Simulation summary

AuMn<sub>4</sub>GeN<sub>2</sub> (space group P-6m2, No. 187) was studied in HSE06 hybrid DFT, where its computed E<sub>g</sub> equals 0.0 eV.